According to r2SCAN meta-GGA, Mg4Pt3Zn (I4/mmm) has a calculated VBM–CBM gap of 0.00 eV.
At the r²SCAN+SOC level, Fe4Ta (I4/m) shows a magnetocrystalline anisotropy energy per unit volume of 4.96 MJ/m³, a magnetocrystalline energy of 0.49 meV per magnetic atom, a μ₀H_K of 8.0 T, a dimensionless magnetic hardness (κ) of 1.61, a BH_max limit of 480 kJ/m³ and a μ₀M_spin of 1.55 T.
At the r²SCAN+U shifted to the HSE06 gap level, Ba2Ta3WO12 (R-3m) shows a RI (long-wavelength limit) of 2.14, an electronic contribution to the dielectric constant of 4.60, an optical constant n at 589 nm of 2.28, an optical birefringence (λ → ∞) of 0.021, a 589 nm birefringence of 0.066 and a threshold energy for direct absorption of 1 per micrometer of 2.14 eV.
At the r²SCAN+U level, CsPuO2(CO3) (P63/mmc) shows a largest magnetic moment from the spin density integrated over an atomic sphere of 2.45 μB.
According to r2SCAN meta-GGA, NiRu4Sc5 (P4/mmm) has an imaginary part of the interband dielectric function at 0.5 eV of 57, an imaginary part of the interband dielectric function at 0.75 eV of 27, an imaginary part of the interband dielectric function at 1 eV of 16, an imaginary part of the interband dielectric function at 1.25 eV of 11, an imaginary part of the interband dielectric function at 1.5 eV of 9.7 and an imaginary part of the interband dielectric function at 2 eV of 9.0.
At the HSE06 hybrid DFT level, CsF6GaZn (Imma) shows a calculated minimum vertical gap between the valence and conduction bands of 6.50 eV and a calculated energy gap including spin-orbit interaction of 6.50 eV.
At the r2SCAN meta-GGA level, Ti2MoSn (P4/mmm) shows a calculated VBM–CBM gap of 0.00 eV.
According to r²SCAN shifted to the HSE06 gap, Cr2Na3S6Sb (C2/m) has a calculated absorption edge offset above Eg of 0.14 eV, a threshold energy for direct absorption of 10 per micrometer of 3.04 eV, an absorption coefficient at 589 nm from direct transitions of 4.0 per μm and an ideal solar cell efficiency η (thickness L = 0.5 μm, direct absorption) of 22.5 %.
At the r²SCAN+rVV10 level, C10H18BrNO4S (P21) shows a ΔE_hull of 155 meV per atom, an atomization energy per atom of 4.37 eV per atom and a D_calc of 1.75 g/cm3.
At the r2SCAN meta-GGA level, In4LaNi (Cmcm) shows an average Bader volume of La of 24.0 Å3, an average Bader volume of Ni of 16.6 Å3 and an average Bader volume of In of 24.3 Å3.
According to r2SCAN meta-GGA, C2SbZnZr4 (P-6m2) has a Zr–C nearest-neighbor distance of 2.32 Å, a Zr–Zn nearest-neighbor distance of 2.98 Å and a Zr–Sb nearest-neighbor distance of 3.03 Å.
At the HSE06 hybrid DFT level, C4H7NO2S (P212121) shows a calculated VBM–CBM gap of 5.85 eV.
According to r2SCAN meta-GGA, AgHf2NTi (P4/mmm) has an avg. spin mag. moment per Ti (own + induced) of 0.82 μB.
At the r2SCAN meta-GGA level, TaNi14Ga (P4/mmm) shows a calculated energy gap including spin-orbit interaction of 0.00 eV.
At the r2SCAN meta-GGA level, Nb3Ta8W2 (P-1) shows a single-crystal elastic constant C45 of -6.2 GPa, a single-crystal elastic constant C46 of -4.1 GPa and a single-crystal elastic constant C56 of -0.9 GPa.
According to r²SCAN+rVV10, C14H14Cl2CuN2O (P21) has an average Bader volume of N of 13.2 Å3, an average Bader volume of H of 5.8 Å3, an average Bader volume of Cu of 10.9 Å3, an average Bader volume of C of 10.4 Å3, an average Bader volume of O of 15.9 Å3 and an average Bader volume of Cl of 31.2 Å3.
According to r2SCAN meta-GGA, CeFeGe3 (I4mm) has a m(Ce) of -0.95 μB and a m(Fe) of 1.44 μB.
According to r²SCAN+rVV10, Bi2Hg (P-3m1) has a modulus of elasticity in shear of 12.3 GPa, an elastic modulus of 32.0 GPa, a Poisson ratio (ν) of 0.30, a D_calc of 10.7 g/cm3, a hydrostatic bulk modulus of 26.3 GPa and an AU of 4.3.
At the r²SCAN+SOC level, O4SSr (P6422) shows a spin-splitting energy ΔE (VB) of 0.00 meV and a conduction-band spin splitting of 0.00 meV.
At the r2SCAN meta-GGA level, B3IrU (P63/mmc) shows a volume-normalised absorption cross-section of a small spherical particle in water over 400–700 nm of 11 μm²/μm³ and a volume-normalised absorption cross-section of a small spherical particle in water over 700–1350 nm of 3.9 μm²/μm³.
According to r2SCAN meta-GGA, CuInNiPt (F-43m) has a Ni 3d orbital occupancy per atom of 9.0, a normalized first moment of the occupied Ni 3d projected density of states about EF of -1.41 eV, a Pt 5d orbital occupancy per atom of 9.1, a normalized first moment of the occupied Pt 5d projected density of states about EF of -3.62 eV, a Cu 3d orbital occupancy per atom of 9.7 and a normalized first moment of the occupied Cu 3d projected density of states about EF of -2.65 eV.
At the r²SCAN+rVV10 shifted to the HSE06 gap level, Cl4ErNa (P2/c) shows a RI (long-wavelength limit) of 1.70, an electronic contribution to the dielectric constant of 2.90, an optical constant n at 589 nm of 1.73, an optical birefringence (λ → ∞) of 0.026, a 589 nm birefringence of 0.029 and an Abbe coefficient of 43.
At the HSE06 hybrid DFT level, LaGeF7 (P21/c) shows a calculated minimum vertical gap between the valence and conduction bands of 8.88 eV and a calculated energy gap including spin-orbit interaction of 8.82 eV.
According to r²SCAN+rVV10, C18H20Au2N8 (P-1) has a ΔE_hull of 196 meV per atom, an atomization energy per atom of 4.83 eV per atom, a D_calc of 2.63 g/cm3 and an energy of formation including the spin-orbit interaction of -0.010 eV per atom.
According to r2SCAN meta-GGA, B2Ca3Pt6Si (R-3m) has a Pt–B nearest-neighbor distance of 2.16 Å, a Pt–Si nearest-neighbor distance of 2.64 Å, a Ca–Pt nearest-neighbor distance of 3.08 Å and a dNN(Ca–Ca) of 3.12 Å.
At the r2SCAN meta-GGA level, Au4La3Y3 (Amm2) shows an E_form of -0.73 eV per atom.
According to r2SCAN meta-GGA, Y8Ge5Te (I-4) has an atomic volume of 25.2 Å³/atom.
According to r²SCAN+rVV10, As2SbY3 (Immm) has a DOS at EF with SOC of 0.10 per eV per atom.
According to r2SCAN meta-GGA, Cr8Cu3NiS16 (R3m) has a net magnetization of 0.69 Bohr magnetons per atom.
According to r²SCAN+U, Fe(SO4)F (C2/c) has a single-crystal elastic constant C11 of 206 GPa, a single-crystal elastic constant C12 of 37.2 GPa, a single-crystal elastic constant C13 of 74.6 GPa, a single-crystal elastic constant C22 of 63.4 GPa, a single-crystal elastic constant C23 of 20.7 GPa and a single-crystal elastic constant C33 of 154 GPa.
At the r²SCAN shifted to the HSE06 gap+SOC level, BaBiO14P4Rb3 (P21) shows a RI (long-wavelength limit) of 1.65, an electronic contribution to the dielectric constant of 2.71, an optical constant n at 589 nm of 1.67, an optical birefringence (λ → ∞) of 0.024, a 589 nm birefringence of 0.027 and an Abbe coefficient of 45.
According to r2SCAN meta-GGA, C2FLa2 (C2/c) has a single-crystal elastic constant C11 of 74.2 GPa, a single-crystal elastic constant C12 of 36.0 GPa, a single-crystal elastic constant C13 of 52.9 GPa, a single-crystal elastic constant C22 of 85.7 GPa, a single-crystal elastic constant C23 of 41.0 GPa and a single-crystal elastic constant C33 of 142 GPa.